{"compound": "monoclinic HfO2", "space_group": "P21/c", "system": "Nb on Hf's site next to Si on Hf's site, charge -1, spin 1, about C1 symmetry, nucleus: Hf with 7 O at 2.05 to 2.27 Å, 3.46 Å from the atom with the most spin", "method": "PBEsol on HSE06 geometries", "remark": "hardly checked against measurements for such a metal; the isotropic part lacks core polarization", "isotropic ¹⁷⁷Hf hyperfine coupling a [MHz]": 5.81, "axial ¹⁷⁷Hf hyperfine coupling b (A∥ = a + 2b) [MHz]": -0.14}
{"compound": "α-Al2O3", "space_group": "R-3c", "system": "Hf on Al's site next to a vacancy of O, charge -2, spin 1/2, about C1 symmetry, nucleus: Hf with 5 O at 2.10 to 2.33 Å, part of the defect and with the most spin", "method": "PBEsol on HSE06 geometries", "remark": "hardly checked against measurements for such a metal; the orbital term is left out, and may be large; the isotropic part lacks core polarization", "isotropic ¹⁷⁷Hf hyperfine coupling a [MHz]": -6.17, "axial ¹⁷⁷Hf hyperfine coupling b (A∥ = a + 2b) [MHz]": -13.2}
{"compound": "ordered Hf0.5Zr0.5O2", "space_group": "Pc, monoclinic", "system": "pair made of Hf-site Si and Zr-site La (Si_Hf–La_Zr), polar orthorhombic phase, Hf and Zr in alternate (001) planes, charge 0, spin 1/2, about C1 symmetry, nucleus: Hf with 7 O at 2.09 to 2.32 Å, 3.44 Å from the atom with the most spin", "method": "r2SCAN on HSE06 geometries", "remark": "a lower, rearranged state exists; the isotropic part lacks core polarization", "isotropic ¹⁷⁷Hf hyperfine coupling a [MHz]": -12.6, "axial ¹⁷⁷Hf hyperfine coupling b (A∥ = a + 2b) [MHz]": 0.35}
{"compound": "hafnon (HfSiO4)", "system": "pair made of a vacancy on the O sublattice and Hf-site Ti (V_O–Ti_Hf), charge +1, spin 1/2, about Cs symmetry, nucleus: Hf with 8 O at 2.11 to 2.27 Å, 3.62 Å from the atom with the most spin", "method": "hybrid DFT (HSE06)", "remark": "hardly checked against measurements for such a metal; the isotropic part lacks core polarization", "isotropic ¹⁷⁷Hf hyperfine coupling a [MHz]": 8.40, "axial ¹⁷⁷Hf hyperfine coupling b (A∥ = a + 2b) [MHz]": 0.42}
{"compound": "beta-Si3N4", "system": "pair made of Si-site Hf and Si-site C (Hf_Si–C_Si), charge -1, spin 1/2, about Cs symmetry, nucleus: Hf with 5 N at 2.01 to 2.30 Å, part of the defect, 2.97 Å from the atom with the most spin", "method": "r2SCAN on HSE06 geometries", "remark": "the isotropic part lacks core polarization", "isotropic ¹⁷⁷Hf hyperfine coupling a [MHz]": 49.7, "axial ¹⁷⁷Hf hyperfine coupling b (A∥ = a + 2b) [MHz]": -0.71}
{"compound": "wurtzite AlN", "space_group": "P63mc", "system": "Hf on Al's site next to O on N's site, charge +1, spin 1/2, about C1 symmetry, nucleus: Hf with 3 N at 1.99 to 2.10 Å and 1 O at 2.13 Å, part of the defect and with the most spin", "method": "PBEsol on HSE06 geometries", "remark": "hardly checked against measurements for such a metal; the orbital term is left out, and may be large; the isotropic part lacks core polarization", "isotropic ¹⁷⁷Hf hyperfine coupling a [MHz]": 181, "axial ¹⁷⁷Hf hyperfine coupling b (A∥ = a + 2b) [MHz]": 23.9}
{"compound": "monoclinic ZrO2", "system": "pair made of Zr-site Hf and Zr-site Ge (Hf_Zr–Ge_Zr), charge -1, spin 1/2, about C1 symmetry, nucleus: Hf with 7 O at 2.04 to 2.27 Å, part of the defect, 3.06 Å from the atom with the most spin", "method": "DD-PBE0 on HSE06 geometries", "remark": "this charge is never the stable one; the isotropic part lacks core polarization", "isotropic ¹⁷⁷Hf hyperfine coupling a [MHz]": 2.73, "axial ¹⁷⁷Hf hyperfine coupling b (A∥ = a + 2b) [MHz]": 0.41}